First-principles data

chalcopyrite magnesium silicon arsenide
functional: DFT-r2SCAN
E_f: -0.42 eV per atom

YHfZr [P3m1]
functional: DFT-PBEsol
E_f: 0.14 eV per atom

Ca3Sn2PbS6 [C2/m]
functional: DFT-HSE06
E_f: -1.37 eV per atom

Pb2Sn2Se2STe [Cm]
functional: MACE-MPA-0 (machine-learned potential)
E_f: -0.45 eV per atom

BaPtSe [P63/mmc]
functional: SCAN
remark: doubtful: it includes the strain energy of another functional's geometry
E_f: -1.31 eV per atom

NiCuGaAl [F-43m]
functional: RPA@r²SCAN
E_f: -0.32 eV per atom

TiPdIn [Cmcm]
functional: AM05
remark: doubtful: it includes the strain energy of another functional's geometry
E_f: -0.44 eV per atom

ordered BeTe0.25S0.75 [Pm]
functional: rVV10
E_f: -0.80 eV per atom